formula; space group; case; method; result
trigonal CTaW; P3m1, trigonal; -; r2SCAN meta-GGA; formation energy -0.4 eV/atom
CoMoSi; -; (110) thin film, approximately 8 Å thick, indexed in the ordered unit cell, with Ir on the outermost Co sites; DFT (PBE); "mean distance to the nearest neighbour 2.376 Å; height between the outermost atoms 6.362 Å; distance from a replaced site to the nearest atom of the rest of the film 2.370 Å"
gamma-TiCu; P4/nmm; (001) surface, 5.8 Å film; DFT (PBE); work function 4.2 eV
BP (boron phosphide); -; O_P center in a sheet, 1 out of 16; DFT (PBEsol); largest spin moment on one atom 0.051 μB